{"compound": "Li4AlGa3O8", "space_group": "P-3m1", "method": "DFT-PBE", "heat of formation [eV atom⁻¹]": -1.97}
{"compound": "monoclinic Bi1 I4 Li1", "space_group": "C2/m", "method": "PBE+D3(BJ)", "heat of formation [eV atom⁻¹]": -1.01}